Calculated properties

crystal; space group; case; functional; remark; result
paraelectric barium aluminate; -; Fe at the Al position, 25% Fe-doped; DFT (LDA); -; "net spin moment of the cell 5 μB; largest spin moment on one atom 3.770 μB"
MgCd7Te8 (magnesium cadmium telluride); I-42m, no. 121; vanadium at the Cd position (site 3 of 3), substituted fraction x = 1/14; DFT-r2SCAN; -; "net spin moment of the cell 3 μB; largest spin moment on one atom 2.676 μB"
Mg3Zn3Se4Te2; P3m1, no. 156; Bi at the Te position (site 1 of 2), substituted fraction x = 1/6; DFT-PBEsol; doubtful: the moment doesn't fit the electron count, so bands are partly filled on this k-mesh; "net spin moment of the cell 0.556 μB; largest spin moment on one atom 0.106 μB"
Li3NpO4; Fmmm; Mg substituting for Li (site 1 of 3), 1 in 12; DFT-r2SCAN; -; "net spin moment of the cell 9 μB; largest spin moment on one atom 2.151 μB"
barium iron tantalate; Fm-3m, no. 225; Mn at the Fe position, substituted fraction x = 1/4; r²SCAN+rVV10; not the ground state; "net spin moment of the cell 18.93 μB; largest spin moment on one atom 4.082 μB"
MgCd3Po4; I-42m; In substituting for Mg, 1 in 4; DFT-HSE06; doubtful; net spin moment of the cell 1 μB
chalcopyrite magnesium silicon phosphide; -; Re at the Mg position, 6.25% Re-doped; DFT-r2SCAN; -; "net spin moment of the cell 1 μB; largest spin moment on one atom 0.370 μB"
lanthanum ferrite; Pnma, no. 62; S at the O position (5-fold site), substituted fraction x = 1/24; DFT-HSE06; doubtful; net spin moment of the cell 32 μB
K2PbO3; Cmc21; Sc substituting for Pb, 1 in 6; EV93; -; "net spin moment of the cell 1.003 μB; largest spin moment on one atom 0.563 μB"
CoC4N2H4Cl2; -; As at the C position in a sheet, substituted fraction x = 1/8; DFT-r2SCAN; doubtful: the run may have ended in a false, metastable or unconverged electronic or spin state; "net spin moment of the cell 1 μB; largest spin moment on one atom 0.985 μB"
BaMnF4; Cmc21; Ni substituting for Mn, 1 in 4; DFT-r2SCAN; not the ground state; "net spin moment of the cell 17 μB; largest spin moment on one atom 4.373 μB"
GaAl3As4; R3m; Sn substituting for Al (site 4 of 6), 1 in 18; BLYP; doubtful; "net spin moment of the cell 0.302 μB; largest spin moment on one atom 0.052 μB"
Mg2InAl3O8 (magnesium indium aluminum oxide); C2/m, no. 12; neutral Mg vacancy, cell size N_atoms = 28; DFT-r2SCAN; -; "net spin moment of the cell 2 μB; largest spin moment on one atom 0.449 μB"
K3SiTe3; C2/m, no. 12; B at the Si position, substituted fraction x = 1/4; DFT (LDA); -; "net spin moment of the cell 1 μB; largest spin moment on one atom 0.439 μB"
Li2TiF6; P42/mnm; O substituting for F (site 1 of 2), 4.17% O; DFT-PBEsol; -; "net spin moment of the cell 1 μB; largest spin moment on one atom 0.707 μB"
HPbOI; -; P at the O position in a sheet, 16.7% P-doped; r²SCAN+rVV10; doubtful; "net spin moment of the cell 0.500 μB; largest spin moment on one atom 0.062 μB"
intermetallic MgInBi; F-43m, no. 216; neutral interstitial Mg, cell size N_atoms = 24; DFT-HSE06; doubtful; "net spin moment of the cell 0.250 μB; largest spin moment on one atom 0.010 μB"
zirconium germanate; C2/c, no. 15; Bi at the Ge position, substituted fraction x = 1/4; LAK; -; "net spin moment of the cell 1 μB; largest spin moment on one atom 0.157 μB"
In2Al5Sb7 (indium aluminum antimonide); I-4m2, no. 119; neutral In vacancy, cell size N_atoms = 28; r²SCAN+D3(BJ); doubtful: the moment doesn't fit the electron count, so bands are partly filled on this k-mesh; "net spin moment of the cell 0.898 μB; largest spin moment on one atom 0.096 μB"
tetragonal PbTiO3; P4mm; Sc substituting for Pb, 1 in 8; AM05; doubtful; "net spin moment of the cell 0.020 μB; largest spin moment on one atom 0.004 μB"
Sr2BN2F; Pnma; Na substituting for Sr (9-fold site), 1 in 16; DFT-PBEsol; doubtful; "net spin moment of the cell 0.436 μB; largest spin moment on one atom 0.036 μB"
Rb2CdNiF6 (rubidium cadmium nickel fluoride); Fm-3m, no. 225; Fe at the Ni position, substituted fraction x = 1/4; DFT-PBEsol; not the ground state; "net spin moment of the cell 10 μB; largest spin moment on one atom 3.689 μB"
AlSeO4F; P-1, no. 2; neutral F vacancy, cell size N_atoms = 28; r²SCAN+D3(BJ)-ATM; -; net spin moment of the cell 1 μB
Ga7P3As3Sb; Cm; neutral Ga vacancy (site 6 of 7), 42-atom cell; DFT-r2SCAN; doubtful; "net spin moment of the cell 0.250 μB; largest spin moment on one atom 0.105 μB"
Sr4SSe3; P2/c, no. 13; Sb at the Se position (site 3 of 3), substituted fraction x = 1/12; GAM; -; "net spin moment of the cell 1 μB; largest spin moment on one atom 0.265 μB"
Sr2RuAlO6 (strontium ruthenium aluminum oxide); Fm-3m, no. 225; neutral Sr vacancy, cell size N_atoms = 40; N12; "not the ground state; doubtful: the moment doesn't fit the electron count, so bands are partly filled on this k-mesh"; "net spin moment of the cell 9.275 μB; largest spin moment on one atom 1.383 μB"
Y2CrMnO6 (yttrium chromium manganese oxide); P21/c, no. 14; neutral Y vacancy, cell size N_atoms = 40; HSEsol; not the ground state; "net spin moment of the cell 25 μB; largest spin moment on one atom 3.422 μB"
PNO; I212121, no. 24; Si at the P position, substituted fraction x = 1/12; vdW-DF-C09; -; "net spin moment of the cell 1 μB; largest spin moment on one atom 0.319 μB"
SrVP2O8; C2/m, no. 12; neutral Sr vacancy, cell size N_atoms = 48; BEEF-vdW; -; "net spin moment of the cell 2 μB; largest spin moment on one atom 0.631 μB"
YHBrI; -; neutral H vacancy in a sheet, cell size N_atoms = 36; r²SCAN+rVV10; -; net spin moment of the cell 1 μB
CsLaTe2 (cesium lanthanum telluride); R-3m, no. 166; neutral Te vacancy, cell size N_atoms = 28; TM; doubtful: the moment doesn't fit the electron count, so bands are partly filled on this k-mesh; "net spin moment of the cell 0.760 μB; largest spin moment on one atom 0.040 μB"
intermetallic CrIr7; Fm-3m, no. 225; Au at the Ir position (next to 12 Ir), substituted fraction x = 1/28; OFR2; doubtful; net spin moment of the cell 7.69 μB